First-principles data

Crystal	Case	Method	Remark	Energy relative to the rock-salt phase [meV per formula unit]
wurtzite MgO with 2 Be for Mg in 16 formula units	single SQS, relaxed to zero stress	DFT-PBEsol	not checked against measurements; the wurtzite cell's phonons weren't tested	67.6
wurtzite MgO with 4 Be for Mg in 16 formula units	single SQS, relaxed to zero stress	DFT-PBEsol	not checked against measurements; the wurtzite cell's phonons weren't tested	26.2